Computed values

[LDA on r²SCAN+rVV10 geometries] free-standing slab model of the anatase (I41/amd) TiO₂ (110) surface containing 6 cation layers, bare (remark: not checked against measurements; these methods wrongly put other TiO2 phases below rutile): E − E_bulk(rutile, P42/mnm) = 689.3 meV per cation, energy of the parent bulk crystal relative to bulk rutile (P42/mnm) = -35.8 meV per cation